DFT results

LaAl2Si2 in #164; DFT (r2SCAN); formation energy from the elements: -0.5 eV atom⁻¹
LiSiC in #164; DFT (r2SCAN); formation energy from the elements: -0.1 eV atom⁻¹
LuMn4CuBe9As10 in Cm; DFT (r2SCAN); formation energy from the elements: -0.3 eV atom⁻¹
SrCuZn2 in #63; DFT (r2SCAN); formation energy from the elements: -0.2 eV atom⁻¹